Computed values

r²SCAN predicts that monoclinic Sn4AgAu2Cu [P2/m] (remark: doubtful: it includes the strain energy of another functional's geometry) has a formation energy from the elements of -0.1 eV atom⁻¹.
DFT-LDA predicts that rhombohedral B2NP [R-3m] has a formation energy from the elements of 0.8 eV atom⁻¹.
PBE+D3(BJ) predicts that NbRe3S4Se4 [Pm] has a formation energy from the elements of -0.6 eV atom⁻¹.
GGA-PBE gives tetragonal SnPbCa2O6 [P4/mmm] a formation energy from the elements of -1.6 eV atom⁻¹.
GGA-PBE gives ScBa2TaO6 [Pmm2] a formation energy from the elements of -3.2 eV atom⁻¹.
PET-MAD-S 1.6 (machine-learned potential) gives tetragonal SnCs2GeCl6 [P4/mmm] a formation energy from the elements of -1.6 eV atom⁻¹.
GGA-PBEsol gives cubic Sc3BSn [Pm-3m] a formation energy from the elements of -0.6 eV atom⁻¹.
DFT-LDA gives VWSSe3 [P3m1] (remark: doubtful: it includes the strain energy of another functional's geometry) a formation energy from the elements of -0.7 eV atom⁻¹.
GGA-PBE predicts that orthorhombic HgMn2Ge [Pmmm] has a formation energy from the elements of 0.2 eV atom⁻¹.
DFT-LDA gives orthorhombic V2TiNbO8 [Imm2] a formation energy from the elements of -2.9 eV atom⁻¹.
GGA-PBE gives SrZrGe2Si2 [Imm2] a formation energy from the elements of -0.3 eV atom⁻¹.
PET-OMat-S (machine-learned potential) gives orthorhombic Co4Ir2MoW [Amm2] a formation energy from the elements of -0.2 eV atom⁻¹.
GGA-PBE gives orthorhombic Fe4ErGe2 [Pnnm] a formation energy from the elements of -0.3 eV atom⁻¹.
rSCAN gives InAgSi2O6 [I-42m] (remark: doubtful: it includes the strain energy of another functional's geometry) a formation energy from the elements of -1.9 eV atom⁻¹.
GGA-PBE predicts that trigonal SnZrS3Se [P3m1] (remark: doubtful: it includes the strain energy of another functional's geometry) has a formation energy from the elements of -0.9 eV atom⁻¹.
SevenNet-0 (machine-learned potential) predicts that trigonal CdGe2SnO5 [P3m1] (remark: doubtful: it includes the strain energy of another functional's geometry) has a formation energy from the elements of -1.0 eV atom⁻¹.
PET-OMat-S (machine-learned potential) gives trigonal PdFe3 [P-3m1] a formation energy from the elements of 0.1 eV atom⁻¹.
SevenNet-0 (machine-learned potential) predicts that rhombohedral NbTaLi2O6 [R3] has a formation energy from the elements of -2.6 eV atom⁻¹.
vdW-DF2 gives monoclinic AgH4AsO4 [P2/m] (remark: doubtful: it includes the strain energy of another functional's geometry) a formation energy from the elements of -0.8 eV atom⁻¹.
r²SCAN predicts that Al6P2As3Sb [P3m1] has a formation energy from the elements of -0.3 eV atom⁻¹.
GGA-PBEsol predicts that Pb2SSe [C2/m] has a formation energy from the elements of -0.5 eV atom⁻¹.
GGA-PBEsol gives monoclinic Ta3HfO8 [C2/m] a formation energy from the elements of -2.9 eV atom⁻¹.
GGA-PBEsol gives trigonal LaCaNaI6 [P312] a formation energy from the elements of -1.7 eV atom⁻¹.
SevenNet-0+D3(BJ) (machine-learned potential) gives ScLuO3 [R-3c] a formation energy from the elements of -3.5 eV atom⁻¹.
PET-OMAD-S (machine-learned potential) gives L12 AuAg3 [Pm-3m] a formation energy from the elements of 0.0 eV atom⁻¹.
GGA-PBEsol predicts that cubic V6GeGa [Pm-3] has a formation energy from the elements of -0.3 eV atom⁻¹.
RPBE gives monoclinic Pt8GeSi3 [Pm] (remark: doubtful: it includes the strain energy of another functional's geometry) a formation energy from the elements of -0.5 eV atom⁻¹.
GGA-PBEsol gives orthorhombic WZr2TiSi4 [Pmm2] a formation energy from the elements of -0.5 eV atom⁻¹.
GGA-PBEsol predicts that orthorhombic TiTaSi2 [Cmmm] (remark: doubtful: it includes the strain energy of another functional's geometry) has a formation energy from the elements of -0.5 eV atom⁻¹.
SevenNet-l3i5+D3(BJ) (machine-learned potential) gives triclinic Hf2N2O [P-1] a formation energy from the elements of -2.3 eV atom⁻¹.
SevenNet-l3i5 (machine-learned potential) gives In2B2AlP5 [Cm] a formation energy from the elements of -0.2 eV atom⁻¹.
GGA-PBEsol gives Ba4PbO5 [I4/mmm] (remark: doubtful: it includes the strain energy of another functional's geometry) a formation energy from the elements of -2.3 eV atom⁻¹.